Crystal & Space group & System & Theory & Result \\
\hline
cubic ScPdNi₄ & F4̄3m & [110] axis strained uniaxially by +3% & DFT (PBEsol) & min. optical phonon freq. at Γ (imag. as negative) 113.3 cm-1 \\
CsNaOsO4 & I-4 & -1% biaxial strain in the (100) plane & r2SCAN meta-GGA & min. optical phonon freq. at Γ (imag. as negative) 72.15 cm-1; average electronic part of the relative permittivity 2.470; direction-averaged n(0) 1.572 \\
orthorhombic ordered Ga₀.₂Al₀.₈N & Immm & - & r2SCAN meta-GGA & min. optical phonon freq. at Γ (imag. as negative) 162.1 cm-1; average κL at 300 K 30.18 W m-1 K-1; average κL at 300 K (isotopically pure) 30.38 W m-1 K-1 \\
rhombohedral Hg₂Zn₃SSe₄ & R3m & +3.6% isotropic strain within the (112̄0) plane & r2SCAN meta-GGA & min. optical phonon freq. at Γ (imag. as negative) 20.46 cm-1 \\
tetragonal NiAl₄Ge & P4/mmm & - & DFT (PBEsol) & min. optical phonon freq. at Γ (imag. as negative) 126.8 cm-1 \\
monoclinic MgRuGe₂O₆ & C2/m & lattice fixed to that of MgRuPb₂O₆ & DFT (PBEsol) & min. optical phonon freq. at Γ (imag. as negative) -73.72 cm-1 \\
CaF2-type NiSi₂ & - & +1.5% isotropic strain within the (110) plane & HSE06 hybrid DFT & min. optical phonon freq. at Γ (imag. as negative) 287.3 cm-1 \\
cubic Pd₃In & Pm3̄m & -1.5% isotropic strain within the (111) plane & DFT-LDA & min. optical phonon freq. at Γ (imag. as negative) 130.0 cm-1 \\